Computed values

crystal & case & functional & smallest bond length between Rh and Cl [angstrom] & Rh–Cl bond length (max) [angstrom] & shortest Rh–OH2 bond length [angstrom] & longest Rh–OH2 bond length [angstrom] \\
\hline
neutral complex [RhCl₃(H₂O)₃] in water & singlet state, octahedral geometry & B3LYP-D4/C-PCM with no outer waters & 2.322 & 2.369 & 2.062 & 2.125 \\